[r2SCAN+U] NbCoBa2O6 (P4/mbm): net magnetic moment μ = 0.00 μB/atom
[r2SCAN meta-GGA] CrV3AsSe3 (Pm): net magnetic moment μ = 0.00 μB/atom
[GGA-PBE] RhPd8Al (Cmmm): net magnetic moment μ = 0.00 μB/atom
[GGA-PBE] tetrasodium silicate (P-42_1c): net magnetic moment μ = 0.00 μB/atom
[GGA-PBE] InCsI4 (I4_1): net magnetic moment μ = 0.00 μB/atom
[GGA-PBEsol] Rh2NaGeAs (Pnma): net magnetic moment μ = 0.00 μB/atom
[vdW-DF3-opt2] SnAg2Br6 (R-3): net magnetic moment μ = 0.00 μB/atom
[r2SCAN meta-GGA] Bi11Cd6Mg9Pm (P1) (remark: 4f moments left out): net magnetic moment μ = 0.00 μB/atom
[HSE06 hybrid DFT] TaO2I (Cmcm): net magnetic moment μ = 0.00 μB/atom
[r2SCAN meta-GGA] Co3YC (Pm-3m): net magnetic moment μ = 0.73 μB/atom
[GGA-PBE] U3MnSb5 (P63/mcm): net magnetic moment μ = 1.22 μB/atom
[r2SCAN+rVV10] K3SbS2F4 (P1): net magnetic moment μ = 0.00 μB/atom
[HSEsol] PdSe2Br6 (C2/m): net magnetic moment μ = 0.00 μB/atom
[r2SCAN+U] NaCrO6S (Ama2): net magnetic moment μ = 0.00 μB/atom
[r2SCAN+U+rVV10] FeBrCl2 (C2/m): net magnetic moment μ = 0.00 μB/atom
[r2SCAN meta-GGA] Bi2Mn2Rb (I4/mmm): net magnetic moment μ = 0.00 μB/atom
[r2SCAN meta-GGA] Li3SF (P63/mmc): net magnetic moment μ = 0.00 μB/atom
[r2SCANh] RaTiO3 (Cmcm): net magnetic moment μ = 0.00 μB/atom
[r2SCAN meta-GGA] CaTaN2 (R-3m): net magnetic moment μ = 0.00 μB/atom
[r2SCAN meta-GGA] Cu2TiSc (Fm-3m): net magnetic moment μ = 0.00 μB/atom
[r2SCAN meta-GGA] Be2CaGe2 (P4/nmm): net magnetic moment μ = 0.00 μB/atom
[GGA-PBE] ZnCaPH (P4/nmm): net magnetic moment μ = 0.00 μB/atom
[r2SCAN meta-GGA] Ba2TeClF2 (Cmmm): net magnetic moment μ = 0.00 μB/atom
[r2SCAN meta-GGA] GdW2BeB5 (P63/mmc) (remark: the magnetic order is undecided): net magnetic moment μ = 0.00 μB/atom
[r2SCAN+U] CrPdF6 (I4/m): net magnetic moment μ = 0.50 μB/atom
[r2SCANh] K3Nb3O12B2 (P31m): net magnetic moment μ = 0.00 μB/atom
[r2SCAN meta-GGA] LiRhPtAs (P4/nmm): net magnetic moment μ = 0.00 μB/atom
[HSE06 hybrid DFT] ilmenite cadmium metatitanate: net magnetic moment μ = 0.00 μB/atom
[r2SCAN+rVV10] GdCI (C2/m): net magnetic moment μ = 0.00 μB/atom
[GGA-PBE] GaCoFeTi (F-43m): net magnetic moment μ = 0.00 μB/atom
[r2SCAN meta-GGA] cubic tricalcium dinitride: net magnetic moment μ = 0.00 μB/atom
[r2SCAN+rVV10] ordered Cs0.2Rb0.8F (P4/m): net magnetic moment μ = 0.00 μB/atom